DFT results

| Compound | Space group | Method | Result |
|---|---|---|---|
| C4 Hf3 Ta1 | Pmmm | PET-OMAD-S (machine-learned potential) | cell volume per atom 11.8 Å^3/atom |
| As1 Cu3 K2 P1 Rb1 | R3m | DFT (r2SCAN) | calculated E_gap 1.47 eV |